DFT results

[r2SCAN+rVV10] Zn2S3 (space group C2221): atomic volume = 21.5 Å3/atom